gas-phase reaction Ir(allyl)(C2H4)2 + NH3 → Ir(NH2)(C2H4)2 + propene | ωB97M(2)//PBE0-D3(BJ) (remark: not checked against measurements) | reaction enthalpy at 298 K: 122.8 kJ/mol
gas-phase reaction Si(CH3)3(NHSi(CH3)3) + SiH(NH2)3 → SiH(CH3)3 + Si(CH3)3(NHSi(NH2)3), second reactant: a molecular model of a hydride on nitride; surface modeled: silicon nitride | PBE0-D3(BJ)//ωB97X-D3(BJ) (remark: not checked against measurements) | reaction enthalpy at 298 K: -15.9 kJ/mol
gas-phase reaction CH3CCC(CH3)O → CH3CCCO + CH3 | r²SCAN-D4//PBE0-D3(BJ) | reaction enthalpy at 298 K: 303.3 kJ/mol
gas-phase reaction PH3 → PH2 + H | ωB97M(2)//PBE0-D3(BJ) | reaction enthalpy at 298 K: 346.1 kJ/mol